Computed values

With r2SCAN+rVV10, we obtain for the band of the umbrella of SiH3 bonded to O (mixed with the Si-O stretch of O bonded to Hf and Si; one mode per cell) at the reacting site after the step Hf-O-H* + SiH3(NiPr2) → Hf-O-SiH3* + HNiPr2 (earlier: HfCl4 binds at O-H and loses Cl as HCl, then H2O replaces the grafted group's Cl with OH, releasing HCl (three times)) on α-cristobalite SiO2(101) with 4.9 single silanols per nm² (1.6 nm² cell) (remark: the product may have lower forms) a share of the named motion in the band of 66 %.